DD-r²SCANH with spin-orbit coupling gives ordered NaBr<sub>0.5</sub>Cl<sub>2.5</sub> (space group C2/m) a theoretical band gap of 4.35 eV.

DFT-r2SCAN predicts that Hg6CdSb (space group I4/mmm) has a total magnetic moment per atom of 0.00 μB per atom.